Computed values

HSE gives a near-interface interstitial H atom in the Al2O3-on-In0.5Ga0.5As(110) stack (0.1 Å into the amorphous Al2O3 from interface 2, the lower (110) face of In0.5Ga0.5As against Al2O3, bonded to 1 As at charge +1, bonded to 1 As at charge -1) (remark: one site in one model; shallow levels aren't counted) a thermodynamically stable charge state for EF at the In0.5Ga0.5As valence band maximum of 1 e and a stable charge q at the In0.5Ga0.5As conduction-band edge Fermi level position of -1 e.